Simulation summary

We ran r2SCAN meta-GGA on the In2Ga3AsSb4 (100) surface (space group Imm2) (slab thickness = 4.4 Å) and found that its specific surface energy is 0.41 J/m².
When SrS3 (space group Aea2) is calculated with optB88-vdW, the calculated bandgap is 0.90 eV.
We ran PBEsol+DMFT on Mn substituting for Fe (next to 4 Co and 4 Fe) in Fe2CoGe (space group F-43m) (1 in 16) and found that its maximum PM-phase persistent d-shell moment is 3.313 μ_B and its maximum instantaneous local moment of a d shell is 3.517 μ_B.
When the SrLaNiO4 (100) surface (space group I4mm) (slab thickness = 9.5 Å) is calculated with HSE06 hybrid DFT (remark: doubtful: it includes the strain energy of another functional's geometry), the specific surface energy is 1.14 J/m².
When a lithium substitutional on gold (Li_Au) (site 1 of 4) in Au4CuInSn6 (space group R3) (1 out of 8) is calculated with r²SCAN+SOC (remark: doubtful: it includes the strain energy of another functional's geometry), the ΔE_sub is -0.20 eV.
When an iron substitutional on palladium (Fe_Pd) in PdAl2 (space group Fm-3m) (1 out of 16) is calculated with r2SCAN meta-GGA, the cell length a is 5.887 Å, the average distance from the dopant site to its 8 nearest neighbors is 2.435 Å and the volume change per atom is -0.740 %.
We ran HSE06 hybrid DFT on a nanosheet of Cu2MoSe4 (space group I-42m) (2-layer-thick film) and found that its calculated direct band gap is 2.069 eV.
We ran PET-OMAD-S (machine-learned potential) on a neutral Bi vacancy in La4BiAs2Te (space group P2/m) (32-atom cell, from the pure elements) and found that its formation energy is 1.72 eV.
We ran DFT (PBEsol) on Fe6Ga (space group R-3m) and found that its K_0 is 163 GPa.
We ran HSE06 hybrid DFT on the Rh3NiAl6 (11-20) surface (space group P3m1) (slab thickness = 6.2 Å) and found that its calculated bandgap is 0.00 eV.
When the Ti2Pt (100) surface (space group I4/mmm) (slab thickness = 11.0 Å) is calculated with r²SCAN+SOC, the density of states N(E) averaged over approximately E_F ± 0.2 eV is 0.837 states/eV per atom.
We ran r2SCAN meta-GGA on Fe3Pt2Ni (space group P4/mmm) and found that its volume is 13.1 Å³/atom.
We ran HSE12s on neutral calcium on the magnesium site (Ca_Mg) in CaMg2Cu2 (space group I4/mmm) (supercell size: 25 atoms) and found that its density of states N(E) averaged over approximately E_F ± 0.4 eV is 0.401 states/eV per atom.
We ran optPBE-vdW on Y2Cu2Ga (space group Cmmm) and found that its density of states N(E) averaged over approximately E_F ± 0.2 eV is 0.708 states/eV per atom.
We ran r2SCAN meta-GGA on CaAu2Zn5 (space group Immm) and found that its density of states N(E) averaged over approximately E_F ± 0.2 eV is 0.363 states/eV per atom.
We ran WC on an antimony substitutional on titanium (Sb_Ti) (site 2 of 4) in HfTi4S4Se6 (space group P3m1) (6.25% Sb substitution) and found that its density of states N(E) averaged over approximately E_F ± 0.4 eV is 0.344 states/eV per atom.